{"compound": "Nb2O5 (niobia)", "space_group": "P1", "method": "r2SCAN meta-GGA", "bulk elastic modulus [GPa]": 157}
{"compound": "SrC2O4·H2O", "space_group": "P-1", "method": "r2SCAN meta-GGA", "bulk elastic modulus [GPa]": 33}
{"compound": "K2Pt(IO3)6", "space_group": "R-3", "method": "r2SCAN meta-GGA", "bulk elastic modulus [GPa]": 29}
{"compound": "CuRuNiTa", "space_group": "Pmmm", "method": "r2SCAN meta-GGA", "bulk elastic modulus [GPa]": 241}